{"formula": "Rh₂SrSiGe", "sg": "I4mm", "xc": "PET-MAD-S 1.6 (machine-learned potential)", "compression modulus [GPa]": 82}
{"formula": "yttrium indium nitride (YIn₃N₄)", "sg": "Pm3̄m", "xc": "DFT (PBEsol)", "compression modulus [GPa]": 171}
{"formula": "silver iridium chloride (Ag₂IrCl₆)", "sg": "R3̄", "xc": "rVV10", "compression modulus [GPa]": 27}
{"formula": "ZnIrBr6", "sg": "P-3", "xc": "PET-OMAD-S (machine-learned potential)", "compression modulus [GPa]": 13}
{"formula": "Ca-Ga-Bi compound CaGa₂Bi₂", "sg": "P6₃/mmc", "xc": "HSE06 hybrid DFT", "compression modulus [GPa]": 41}
{"formula": "copper tantalum antimonide (CuTa₂Sb₃)", "sg": "P4̄m2", "xc": "HSE12", "compression modulus [GPa]": 142}
{"formula": "Pt-Au-Zn compound Pt₃AuZn₄", "sg": "P4/mmm", "xc": "MACE-MPA-0 (machine-learned potential)", "compression modulus [GPa]": 153}
{"formula": "Ag3TaSeTe3", "sg": "R3m", "xc": "DFT (PBEsol)", "compression modulus [GPa]": 56}